| Compound | Space group | Functional | Result |
|---|---|---|---|
| monoclinic NaLaO2 (sodium lanthanum oxide) | #15 | DFT (r2SCAN) | formation enthalpy -2.86 eV atom⁻¹ |
| orthorhombic K2Mn3S4 (potassium manganese sulfide) | #72 | DFT (r2SCAN) | V/N 24.8 A^3/atom |